At the SevenNet-l3i5 (machine-learned potential) level, YCu4AlGa in I-4m2 shows an energy relative to the composition-weighted average of YCu4Al2 and YCu4Ga2 in their I4/mmm forms of -7.001 meV atom⁻¹.